DFT results

Q: What does HSE06@PBE give for a (0001)-oriented film of silicon dioxide (SiO2) (around 13 Å in thickness)?
A: The calculated band-gap energy is 5.7 eV.

Task: estimate the PBE+D3(BJ) result for BiSbS2Te in P2/m.
Answer: effective mass of electrons 0.21 m_e

Task: estimate the DFT (r2SCAN) result for a P_O center in tetragonal manganese(IV) oxide (MnO2) in P4_2nm, No. 102 (1 of 24 replaced).
Answer: total spin moment per cell 3 Bohr magnetons and maximum site-projected spin moment 3.135 Bohr magnetons

Task: estimate the DFT-PBEsol result for a Se_As center (next to 3 B and 1 Ga) in trigonal InGaBAs3 in P3m1, No. 156 (1 of 12 replaced) (remark: doubtful: it includes the strain energy of another functional's geometry).
Answer: substitutional energy 0.0 eV